First-principles data

## perovskite NaSbO3 (Pnma), (001) surface
DFT-r2SCAN results
surface energy: 1.39 J/m²

## Mg3SnP2Se2 (P4/mmm, No. 123)
r²SCAN+rVV10 results
E_f: -0.77 eV per atom

## Fe7Co8Sb (Pm-3m, No. 221)
DFT-r2SCAN results
remark: with spin-orbit coupling
formation energy ΔE_cp relative to the most competing phases: 61 meV per atom

## ScPt2Zn (Fm-3m, No. 225)
DFT-r2SCAN results
magnetization M: 0.00 μB per atom

## LaFe4Al8(1-10) surface (P1, No. 1)
DFT-r2SCAN results
surface energy: 1.47 J/m²

## Bi2Po2S (R-3m, No. 166)
r²SCAN+D4 results
V/N: 33.4 Å^3/atom

## GeIrO4 (P21/c, No. 14)
DFT-HSE06 results
calculated E_gap: 1.44 eV

## AgCuZnGeTe4(101) surface (I-4, No. 82)
r²SCAN+rVV10 results
surface energy: 0.48 J/m²

## ordered Sr0.8Ca0.2FeO3 (P4/m, No. 83)
DFT-r2SCAN results
mass density: 5.46 g/cm^3
formation energy ΔE_cp relative to the most competing phases: 7 meV per atom
E_coh per atom: 5.28 eV per atom
DOS(E_F): 0.17 per eV per atom

## Sm2Mn2AlGe2Si (Amm2, No. 38)
DFT-r2SCAN results
V/N: 19.5 Å^3/atom

## LiSc2O3 (Cmcm, No. 63)
DFT-r2SCAN results
bulk modulus B: 168 GPa

## Cs5AgS2 (P21/c, No. 14)
DFT-r2SCAN results
magnetization M: 0.00 μB per atom

## Mn2O(AsO4) (C2/c, No. 15)
r²SCAN+U results
stabilization energy of the best altermagnetic state over the best non-altermagnetic state: -0.1 meV per magnetic atom

## TiW2Co(110) surface (Fm-3m, No. 225)
DFT-PBEsol results
work function Φ: 4.66 eV

## Li2Pd2H (Cmce, No. 64)
DFT-PBEsol results
bulk modulus B: 81 GPa

## BaAlRhO4 (P2/c, No. 13)
DFT-r2SCAN results
V/N: 13.3 Å^3/atom

## CuZn3Ti4N8 (P1, No. 1), double counting: fixed, bands: pbesol, kelvin: 600
PBEsol+DMFT at 600 K with a fixed double counting, paramagnetic results
gap in the paramagnetic DMFT spectral function: 0.0 eV
effective mass enhancement from dynamical mean-field theory: 1.35
Sommerfeld coefficient γ per formula unit from DMFT: 7.7 mJ/(mol K²)
largest dynamically screened local magnetic moment along a single axis in the paramagnetic phase (DMFT): 0.22 Bohr magnetons
largest unscreened (instantaneous) local moment along one axis within DMFT: 0.72 Bohr magnetons

## lonsdaleite-type Sn, spin polarization neglected
DFT-r2SCAN results
mass density: 5.57 g/cm^3
E_coh per atom: 3.24 eV per atom
DOS(E_F): 0.02 per eV per atom
measured: Sn (I41/amd): cohesive energy 301.2 kJ/mol (enthalpy of atomisation); Sn (β (white), I41/amd): density 7.31 g/cm³ (293 K)

## CaZn3S4 (P3m1, No. 156)
DFT-r2SCAN results
magnetization M: 0.00 μB per atom

## GaV3Mo16S32 (P-43m, No. 215)
DFT-r2SCAN results
modulus of rigidity (G): 49 GPa
Young's modulus E: 125 GPa

## Y2MnBBi (P-1, No. 2)
r²SCAN+rVV10 results
remark: the magnetic order is undecided
magnetization M: 0.00 μB per atom

## Mg2PdPt (P4/mmm)
DFT-r2SCAN results
bulk modulus B: 120 GPa

## Be3Al2C3 (R-3m, No. 166)
r²SCAN+rVV10 results
magnetization M: 0.00 μB per atom

## InZr2TiN5 (Pnma, No. 62)
DFT-r2SCAN results
mass density: 5.50 g/cm^3
formation energy ΔE_cp relative to the most competing phases: 33 meV per atom
E_coh per atom: 6.08 eV per atom